compound	symmetry	method	result
Cu15InAl4	P4/mmm	DFT-r2SCAN	number of electrons in occupied 3p states per Al atom 2.7; occupied Al 3p band centre relative to E_F -4.10 eV
La2Rh3PdP4	P-4m2	DFT-r2SCAN	number of electrons in occupied 4d states per Pd atom 9.2; occupied Pd 4d band centre relative to E_F -3.67 eV; number of electrons in occupied 3p states per P atom 3.5; occupied P 3p band centre relative to E_F -4.26 eV